Computed values

Formula; Case; Theory; Remark; Vertical transition level relative to the valence band maximum of Si0.75Ge0.25, q = +1 → 0 [eV]; Reorganization energy in the final charge state, q = +1 → 0 [eV]; Vertical transition level relative to the valence band maximum of Si0.75Ge0.25, q = 0 → +1 [eV]; Reorganization energy in the final charge state, q = 0 → +1 [eV]; Mass-weighted distortion ΔQ (+1/0) [amu^½ Å]
Ge vacancy near the interface of pseudomorphic Si on Si0.75Ge0.25(001); z = 7.5 Å into Si0.75Ge0.25, with z = 0 at interface 1, site surrounded by 2 Ge and 2 Si nearest neighbours; HSE; "one site in one model; includes a wider rearrangement of the stack; this method missed its lab check"; 0.25; 0.16; -0.16; 0.25; 6.2